DFT results

* Fm-3m SrS(100) on P42/mnm FeGa3(001): r²SCAN+rVV10 work of separation (WoS) 0.851 J m-2, minimum atom–atom distance between film and substrate 2.42 angstrom, interface dipole potential step ΔV -1.57 eV
* Cu(111) on top of N-terminated ε-Fe2N-type Ta₂N(0001): r²SCAN+rVV10 interfacial cleavage energy 1.97 J m-2, Wad (capped at 2γ_metal) 1.97 J m-2, angle of contact 86.3 degrees, interfacial distance 1.56 angstrom
* ZrRh₃(111)/CuAl₂(110) junction: r²SCAN+rVV10 work of separation (WoS) 4.49 J m-2, minimum atom–atom distance between film and substrate 2.44 angstrom, work function of ZrRh₃ minus that of CuAl₂ -0.0178 eV
* Ru(0001) on SrMoO4(112) (scheelite structure): r²SCAN+rVV10 (remark: this method failed a lab check: a work of adhesion's change between two substrates) interfacial cleavage energy 1.01 J m-2, Wad (capped at 2γ_metal) 1.01 J m-2, angle of contact 134 degrees
* Pm-3m SrMg(100) on Fm-3m CsF(100): r²SCAN+rVV10 (remark: this method failed a lab check: work of separation) work of separation (WoS) 0.697 J m-2
* triclinic HfZrO₄(001) [baddeleyite (001)]/YTaO₄(001) junction: r²SCAN+rVV10 work of separation (WoS) 2.87 J m-2, minimum atom–atom distance between film and substrate 2.18 angstrom, interface dipole potential step ΔV -0.0253 eV
* Cu(110)/Li₃N(101̄0) junction: r²SCAN+rVV10 (remark: this method failed a lab check: work of separation) work of separation (WoS) 1.66 J m-2
* Sn(101)/YIr₂(110) junction: r²SCAN+rVV10 work of separation (WoS) 3.32 J m-2, minimum atom–atom distance between film and substrate 2.64 angstrom, work function of Sn minus that of YIr₂ -0.483 eV
* Pt(110)/Ni₂Ge(100) junction: r²SCAN+rVV10 work of separation (WoS) 4.30 J m-2, minimum atom–atom distance between film and substrate 2.41 angstrom, work function of Pt minus that of Ni₂Ge 0.571 eV
* ThSe(100)/ZrSiSe(001) junction: r²SCAN+rVV10 work of separation (WoS) 0.706 J m-2, minimum atom–atom distance between film and substrate 3.00 angstrom, work function of ThSe minus that of ZrSiSe -2.00 eV
* LaCuO₃(101̄4)/Sr₂GeSe₄(100) junction, lattice match 2: r²SCAN+rVV10 (remark: this method failed a lab check: work of separation) work of separation (WoS) 0.948 J m-2
* Ti₃SiC₂(0001)/CuGaS₂(101) junction: r²SCAN+rVV10 (remark: this method failed a lab check: work of separation) work of separation (WoS) 3.15 J m-2
* TaAs₂(201̄)/BaMgF₄(010) junction: r²SCAN+rVV10 (remark: this method failed a lab check: work of separation) work of separation (WoS) 0.321 J m-2
* Pm-3m Ni3Ge(111) on Fm-3m Ni(111): r²SCAN+rVV10 work of separation (WoS) 4.45 J m-2, minimum atom–atom distance between film and substrate 2.47 angstrom, work function of Ni₃Ge minus that of Ni 0.121 eV
* C2/m CuAl(11-2) on Fm-3m RbI(110), fit 3: r²SCAN+rVV10 (remark: this method failed a lab check: work of separation) work of separation (WoS) 0.376 J m-2
* HfB₂(0001)/ilmenite-type CaSnO₃(0001) junction: r²SCAN+rVV10 (remark: this method failed a lab check: work of separation) work of separation (WoS) 2.34 J m-2